First-principles data

formula & space group & system & method & remark & result \\
\hline
Li₆NCl₃ & P3̄m1, #164 & (112̄0) facet, film thickness 7.2 Å & PET-OMat-S (machine-learned potential) & - & specific surface energy 0.4 J m⁻² \\
Al₈NP₇ & P4̄m2, #115 & neutral Al vacancy defect (Vac_Al) (next to 4 P), 64 atoms per supercell & r2SCAN & - & mean radial shift ⟨Δr⟩ of the defect's first neighbours (negative if inward) -0.123 Å; maximum host-atom displacement 0.324 Å \\
Au2Sn2Sb & Cmc21 & Pb substituting for Sn (next to 3 Au and 1 Sb), 1 in 12 & PET-OMAD-S (machine-learned potential) & - & ΔE_sub 0.3 eV \\
Ga₇AlSe₆S₂ & P3m1, #156 & Bi substituting for S (Bi_S) (next to 3 Ga), 1-in-6 replacement & optB88-vdW & doubtful: it includes the strain energy of another functional's geometry & ΔE_sub 2.6 eV \\